Y2PBrCl2 (space group Pmmm) by PBE (remark: doubtful: it includes the strain energy of another functional's geometry) -> formation energy referenced to the P4/mmm phases of Y2PCl3 and Y2PBr3 1.287 meV atom⁻¹